- ZrTiCu, (110)-cut slab, about 9 Å thick, with Ag for the outermost Cu: DFT-r2SCAN electronic density of states near the Fermi level (within about 0.2 eV) 0.735 states/eV per atom, spin polarization near EF 20.02 %, largest atomic spin magnetic moment 1.020 μB
- Ti₃SiC, (001)-cut slab, about 12 Å thick (on the ordered crystal's own axes), with Nb for the outermost Ti: DFT-PBEsol electronic density of states near the Fermi level (within about 0.2 eV) 0.682 states/eV per atom